Simulation summary

Q: What does MS0 give for Ca₂Rh₃P in R3̄m?
A: The density of states within about 0.2 eV of the Fermi energy is 0.472 states/eV per atom.

Q: What does PBEsol give for Ba₃La₆Fe₂Co in P3̄1m?
A: The single-crystal elastic constant C33 is 28.60 GPa, the single-crystal elastic constant C44 is 7.10 GPa, the ν (Hill average) is 0.316, the polycrystalline longitudinal sound velocity is 2.440 km/s, the transverse sound velocity vt of the polycrystalline aggregate is 1.266 km/s and the θD from the mean sound velocity is 130.7 K.

Q: What does LDA give for AgInZnGeTe₄ in I4̄?
A: The electron effective mass m* is 0.25 m₀.

Q: What does r2SCAN-L give for TaNb₆WC₄ in P3m1 (+1% biaxial strain in the (0001) plane)?
A: The density of states within about 0.4 eV of the Fermi energy is 0.425 states/eV per atom.